Formula & Space group & System & Functional & Remark & Result \\
\hline
dissociation of adsorbed CH$_3$CHCH$_2$ into CH$_3$CCH$_2$* and H* on Al-terminated θ-CuAl$_2$(001) & - & - & r²SCAN+rVV10//rev-vdW-DF2 & not checked against measurements & reaction energy (each species adsorbed separately) 0.31 eV \\
CF$_3$C(O)CC(CF$_3$)O* → CC(CF$_3$)O* + CF$_3$CO* on Ir(111) & - & - & rev-vdW-DF2 & this method missed its lab check & activation barrier from the adsorbed reactant 0.61 eV \\
a shorted capacitor of polar (Pca21) Hf0.5Zr0.5O2 (001) between Mo(110) electrodes & - & 8 cation planes thick, ordered alloy, bcc Mo strained to fit the film, single domain, polarization counted from cubic fluorite, with Si in place of all the outermost cations at its top interface, polarized away from the top interface, at the interface that the polarization points toward & r²SCAN+rVV10 & not checked against measurements; the film reconstructed here & areal density of contacts from the film's O to the electrode's Mo 11.4 per nm²; shortest length of contacts from the film's O to the electrode's Mo 2.10 Å; mean length of contacts from the film's O to the electrode's Mo 2.17 Å; areal density of contacts from the film's Hf to the electrode's Mo 13.9 per nm²; shortest length of contacts from the film's Hf to the electrode's Mo 2.79 Å; mean length of contacts from the film's Hf to the electrode's Mo 3.27 Å \\
amorphous HfO$_2$ surface at a coverage of 6.7 OH per nm² & - & N atom (bonded to 2 C and Zr, and to Hf of the surface) of intact adsorbed Zr(NMe2)4, adsorbate coverage of 0.84 per nm² & HSE06 ΔSCF on r²SCAN+rVV10 geometries & its lab check passed, but had no case like this; one small patch, and a learned potential made the glass; at best metastable, as a reacted form is lower; a bond of the surface opens & core-level N 1s binding energy (from the vacuum level of the adsorbate-free surface, calibrated to one measured line) 402.96 eV \\
a single Ir adatom on bare TiN(111), ending in Ti & - & - & transition-state theory on RPBE with rev-vdW-DF2's prefactor & the same calculation in r2SCAN+rVV10 missed its lab check on barriers; the program warned about an electronic state; the slab's magnetism may be an artefact & rate per path of hopping in the easiest direction (25 °C) 1.4e+07 s⁻¹; rate per path of hopping in the easiest direction (100 °C) 1.4e+08 s⁻¹; rate per path of hopping in the easiest direction (250 °C) 2.1e+09 s⁻¹; rate per path of hopping in the easiest direction (400 °C) 9.2e+09 s⁻¹ \\
a-SiO$_2$ with a surface OH coverage of 4.1 per nm² & - & reaction O-H* + Ru(EtCp)(NC4H4) → O-Ru(EtCp)* + pyrrole (Ru(EtCp)(NC4H4) = (ethylcyclopentadienyl)(pyrrolyl)ruthenium) at a full inhibitor layer of acetic acid (bound by AcOH + OH* → C2H3O2* + H2O; 3.4 per nm²), less one molecule per cell,, surface cell area 1.45 nm², p = 10 Pa & transition-state theory on rev-vdW-DF2//r²SCAN+rVV10 & not checked against measurements; one patch of a glass that a learned potential made; the slab has a lower form; with estimated vibrations & log10 of the net rate per site in s⁻¹, ignoring competing reactions (150 °C) -7.0; log10 of the net rate per site in s⁻¹, ignoring competing reactions (250 °C) -6.1; log10 of the net rate per site in s⁻¹, ignoring competing reactions (350 °C) -5.4 \\
elementary step BH$_2$OH* + * → BHOH* + H* on Ru(0001) & - & - & rev-vdW-DF2 & this method missed its lab check & activation barrier from the adsorbed reactant 0.05 eV; energy of the transition state relative to the gas-phase reactant -2.07 eV \\
P21/c monoclinic phase of HfO$_2$ with Ba dopants at 3.12% of cation sites and charge-neutralizing O vacancies at 1.56% of sites & - & on a (111) polar-phase template at 0% epitaxial strain, in its own energetically favored orientation, one Hf$_{31}$BaO$_{63}$ quasirandom configuration & HSE06 on r²SCAN+rVV10 geometries & not checked against measurements; the monoclinic phase is strongly distorted & calculated band gap (counting any defect levels) 5.54 eV \\
Al(CH$_3$)BrCl adsorbed on the (110) facet of Al$_3$Ta with Al as the terminating layer & - & - & optB88-vdW//rev-vdW-DF2 & the same calculation in rev-vdW-DF2 missed its lab check on binding energies & harmonic free energy of adsorption at 10 Pa (200 °C) -0.69 eV; harmonic free energy of adsorption at 10 Pa (300 °C) -0.42 eV; harmonic free energy of adsorption at 10 Pa (400 °C) -0.15 eV \\
amorphous indium gallium oxide with an atomic In:Ga ratio of 1:2 & - & O atom (bonded to 1 In and 3 Ga; 2.56 Å from the defect) at an O vacancy holding one H (charge +1; as H on metal; the missing O was bonded to 2 In and 2 Ga; nearest metals Ga at 1.8 Å, Ga at 2.2 Å, In at 2.3 Å, In at 2.7 Å and Ga at 3.5 Å) & LAK on r²SCAN geometries & such values missed their lab check; a learned potential made the glass; includes a lasting rearrangement of the glass & quadrupole coupling C_Q of ¹⁷O -2.52 MHz \\
H-terminated Si(100)-(2×1), one H per dimer atom & - & etch step (*O)(*Si)(*SiH)SiH + HCl(g) → (*O)(*Si)SiHCl + *SiH2 (HCl breaking the Si-Si dimer bond; O inserted in one of its back bonds), 1.18 nm² supercell & r²SCAN+rVV10 & not checked against measurements & adsorption energy before reaction (negative if bound) -0.29 eV; reaction energy (from the separated reactants to the product) -1.28 eV \\
SiH$_2$I adsorbed on the (10-12) facet of TaSi$_2$ with Si as the terminating layer & - & - & RPBE//rev-vdW-DF2 & the same calculation in rev-vdW-DF2 missed its lab check & formation energy (against SiH4(g), HI(g) and H2(g)) -0.98 eV \\
corundum (alumina) & - & point defect Zr$_{Al}$, net charge +1 e & r²SCAN & - & on-site force constant of Zr (softest direction) 24.3 eV/Å²; on-site force constant of Zr (intermediate direction) 35.7 eV/Å²; on-site force constant of Zr (stiffest direction) 35.7 eV/Å² \\
C15 NaPt2 & Fd-3m & r2SCAN structure & r²SCAN + Boltzmann transport with a constant mean free path & this method missed its lab check & ordinary weak-field Hall coefficient at 295 K (negative if electron-like) 1.79 ×10⁻¹⁰ m³/C \\
magnesium oxide & - & point defect Mn$_{Mg}$, q = +2, 3 unpaired spins, without phonon-carrier scattering & r²SCAN + T-matrix and Boltzmann transport & this method missed its lab check on dopants that give free carriers; the defect's scattering is probably a little low; leaves out scattering by the defect's spin or reorientation & lattice thermal conductivity at 300 K (1e17 defects/cm³) 53.8 W/(m K); lattice thermal conductivity at 300 K (1e18 defects/cm³) 53.6 W/(m K); lattice thermal conductivity at 300 K (1e19 defects/cm³) 52.5 W/(m K); lattice thermal conductivity at 300 K (1e20 defects/cm³) 44.5 W/(m K); lattice thermal conductivity at 300 K (1e21 defects/cm³) 26.0 W/(m K) \\
bare RuAl(110) & - & surface Al atom (bonded to 6 Ru and 2 Al, and to O of the adsorbate; 0.2 Å above the adsorbate-free surface's top heavy atom) beside reacted AlMe2(OiPr) (split into C4H10AlO (on Al and Ru) and CH3 (on Ru)), coverage 1.00 per nm² & r²SCAN ΔSCF on r²SCAN+rVV10 geometries & its lab check passed, but had no case like this; its calibration, in a metal, may not carry over; other products may be lower & core-level Al 2p3/2 binding energy (from the Fermi level, calibrated to one measured line) 72.33 eV \\
coincidence interface of Mo(110) with two sheets of graphene & - & coincidence lattice of 16:22 surface meshes, azimuthal rotation 6.2°, graphene strained by -0.1% and -2.6% & rev-vdW-DF2 & the same calculation in r2SCAN missed its lab check; an idealized interface; a lower structure may exist & work of adhesion 0.89 J/m² \\
CH$_3$C* + O* → CH$_2$C* + OH* on Co(0001) & - & - & harmonic transition-state theory on optB88-vdW//rev-vdW-DF2 & the same calculation in rev-vdW-DF2 missed its lab check on barriers & log10 of the forward rate constant in s⁻¹ (200 °C, per site at unit coverages) -0.7; log10 of the forward rate constant in s⁻¹ (300 °C, per site at unit coverages) 1.6; log10 of the forward rate constant in s⁻¹ (400 °C, per site at unit coverages) 3.3; log10 of the backward rate constant in s⁻¹ (300 °C, per site at unit coverages) 6.3 \\
dissociative electron attachment to gas-phase V(SH)$_2$ forming SH⁻ and V(SH) & - & - & CCSD(T)//ωB97X-D3(BJ) & not checked against measurements & thermochemical threshold energy at 0 K 1.31 eV \\
gaseous SeH(NEtMe)⁺ & - & doublet, cation of: (ethylmethylamido)hydridoselenium & ωB97X-D3(BJ) & the ion is at best metastable & zero-point energy 3.250 eV \\
CrB-type zirconium monosilicide & - & single-crystalline, (101) top surface, I ∥ [10-1], specularity parameter p = 0 at all surfaces & r²SCAN + a Boltzmann size-effect model & not checked against measurements; its bulk resistivity comes from a calculation that missed its lab check & square-wire resistivity at 295 K (5 nm wide) 46.9 μΩ cm; square-wire resistivity at 295 K (10 nm wide) 30.3 μΩ cm; square-wire resistivity at 295 K (20 nm wide) 21.5 μΩ cm \\
beta-Ga2O3 & C2/m & interstitial N, charge 0, spin 1/2, about C1 symmetry, nucleus: O with 1 N at 1.32 Å and 1 Ga at 1.90 Å, 1.32 Å from the atom with the most spin & HSE06 & the sign means little, as η is near 1 & quadrupole coupling eQVzz/h of ¹⁷O 11.0 MHz; field-gradient asymmetry η 0.98 \\
C6* (chain) → CCCC* + C2* on Al/Rh-terminated RhAl(110) & - & chain-C6: a chain of bare carbon atoms & r²SCAN+rVV10//rev-vdW-DF2 & the same calculation in rev-vdW-DF2 missed its lab check & activation barrier from the adsorbed reactant 1.81 eV \\
pyridine adsorbed on bare AlN(10-10) & - & undissociated, 1.08 molecules/nm² & r²SCAN+rVV10 & - & deformation energy of the surface 0.24 eV; deformation energy of the adsorbate 0.05 eV; interaction energy of the deformed adsorbate and surface -2.26 eV; nonlocal dispersion term of the adsorption energy -0.28 eV \\
initially bare Si0.5Ge0.5(100), with buckled dimers (p(2×2)), after adsorbing 3.3 F per nm² & - & removal of one surface atom as GeF4(g), 1.23 nm² supercell & HSE06//r²SCAN+rVV10 & not checked against measurements; an upper bound; one random arrangement of the alloy & removal energy (at the easiest site found, with any ligands taken from the surface) 7.66 eV \\
amorphous multicomponent oxide with In, Ga and Zn cations in a mole ratio of 1:3:2 & - & O atom (bonded to 1 Ga and 2 Zn; 3.78 Å from the defect) at an O vacancy holding one H (charge +1; as H on metal; the missing O was bonded to 2 Ga and 1 Zn; nearest metals Ga at 2.0 Å, Ga at 2.0 Å, Zn at 2.9 Å, Ga at 3.2 Å and Ga at 3.3 Å) & r²SCAN & not checked against measurements; a learned potential made the glass; without the cell's charged background, about 0.2 eV higher per unit of positive charge; with the core hole its sign may differ & initial-state O 1s binding-energy shift (relative to its element's mean in the defect-free film) -0.37 eV; initial-state O 1s binding-energy shift (relative to the same atom without the defect) -0.14 eV \\
MoSi$_2$(s) growth from the gas-phase reactants MoO$_2$Cl$_2$ + 5 SiH$_4$ with SiCl$_2$, 2 SiO and 10 H$_2$ as gaseous by-products & - & - & ωB97M-V with measured sublimation enthalpies and rev-vdW-DF2's formation energy of the solid & this method missed its lab check & reaction enthalpy at 298 K -0.52 eV \\
amorphous multicomponent oxide with In, Ga and Zn cations in a mole ratio of 1:4:1 & - & O atom (bonded to 1 In and 3 Ga; 3.09 Å from the defect) at an O vacancy holding two H (charge +2; as one H on metal and a hydroxyl; the missing O was bonded to 1 In and 2 Ga; nearest metals Ga at 1.6 Å, Ga at 2.0 Å, In at 2.6 Å, Ga at 3.2 Å and Ga at 3.3 Å) & HSE06 on r²SCAN geometries & such values missed their lab check; a learned potential made the glass & quadrupole coupling C_Q of ¹⁷O -2.54 MHz \\
magnesium and tantalum co-doped AlN, hexagonal BN-like polymorph with planarity enforced, 4.17% and 2.08% of cation sites respectively & - & relaxed lattice parameters and positions (zero stress), one Al$_{45}$Mg$_2$TaN$_{48}$ SQS, no configurational averaging & PBEsol & not checked against measurements & energy relative to the wurtzite phase 152.9 meV per formula unit \\
clean W(110) surface & - & tricarbonyl(cycloheptatriene)molybdenum adsorbed on a full inhibitor layer of bis(dimethylamino)dimethylsilane (bound by SiMe2(NMe2)2 → SiC4H12N* + C2H6N*; 1.3 per nm²), surface cell area 1.48 nm² & rev-vdW-DF2//r²SCAN+rVV10 & not checked against measurements; it binds more strongly between the inhibitors & molecular adsorption energy (negative if bound) -0.51 eV \\
Pt interstitial impurity inside a free-standing octahedral (1T) PtS$_2$ monolayer & - & - & HSE06 & the same atoms are lower as another defect; such sites, shapes and spins missed their lab check & net spin moment (charge +1) 1 μB; net spin moment (charge 0) 0.0 μB \\
reaction of OH⁻ with the SiGe oxide model cluster Ge(OH)$_2$F-OSiH$_3$ in water that breaks the Ge–O bond & - & with 3 extra explicit water molecules and 1 M etchant, via an associative route & B3LYP-D4/C-PCM & this method missed its lab check & Gibbs energy rise at 25 °C (between the two points that set ωB97M-V's barrier) 44.3 kJ/mol \\